Computed values

| Crystal | Symmetry | Case | Functional | Density of electronic states g(E) within roughly 0.4 eV on either side of the Fermi level [states/eV per atom] | Spin polarization around the Fermi energy [%] |
|---|---|---|---|---|---|
| Au2NiRhO4 | R-3m | 1 + 1 superlattice | DFT-r2SCAN | 0.327 | 57.40 |